DFT results

formula, symmetry, method, permittivity at 633 nm (ε1), permittivity at 633 nm (ε2)
BaCu2In, P63/mmc, r2SCAN meta-GGA, -6.9, 11
La₂Rh₇, R3̄m, r2SCAN meta-GGA, -11, 28
LaNi₂Pt₃, P6/mmm, r2SCAN meta-GGA, -9.0, 24
Sc2MnInC, P4/mmm, r2SCAN meta-GGA, 4.5, 18
Sc₂Pt₄Al₃, Cmce, r2SCAN meta-GGA, -2.2, 17
Hf₄N₃, C2/m, r2SCAN meta-GGA, 2.3, 16
PdCu₄, P4₂/m, r2SCAN meta-GGA, -11, 14
A15 V3Ge, Pm-3n, r2SCAN meta-GGA, 1.3, 32
Mg3Pd12In, P4/mmm, r2SCAN meta-GGA, -5.1, 19
YScCu10, Pmmm, r2SCAN meta-GGA, -7.1, 11
lead manganite, Pm3̄m, r²SCAN+U, 3.0, 2.6
ScMnNiP2, I-4m2, r2SCAN meta-GGA, -2.7, 21
Zr₂Ni₄ZnAl, P3̄m1, r2SCAN meta-GGA, 1.4, 14
Pd₁₅CuBi₄, P4/mmm, r2SCAN meta-GGA, -7.2, 36
Mg₂RhPd₂Zn₅, P4/mbm, r2SCAN meta-GGA, -0.30, 20
BaPd₆In₄, P6̄m2, r2SCAN meta-GGA, -6.8, 16
Hf5Rh3, P4/mmm, r2SCAN meta-GGA, 0.21, 20
Sr₂Rh₃Ir₂B₄, Fmmm, r2SCAN meta-GGA, 6.0, 19
Ca₃RhIn, Fmmm, r2SCAN meta-GGA, -7.4, 13
SrPd₂Ag₁₀, Fmmm, r2SCAN meta-GGA, -11, 8.1
CaLaPd₈B₂, P6/mmm, r2SCAN meta-GGA, -1.9, 17
BaScBi, I4/mmm, r²SCAN+rVV10, 12, 8.6
CoAl₂, P6̄2m, r2SCAN meta-GGA, 4.8, 16
Ca₂Ga₇Ge, P4̄m2, r2SCAN meta-GGA, 2.2, 28